Computed values

* ScPt2 (space group Fd-3m): PBEsol bulk modulus 202 GPa
* HfSiC2 (space group P3m1): PBEsol (remark: doubtful) hole mass (harmonic mean over directions) 0.926 m_e
* cubic CeO2, -0.75% equibiaxial strain in (001): PBEsol (remark: doubtful) hole mass (harmonic mean over directions) 1.336 m_e
* Ga2Ti (space group I4/mmm): r²SCAN energy of formation -0.22 eV/atom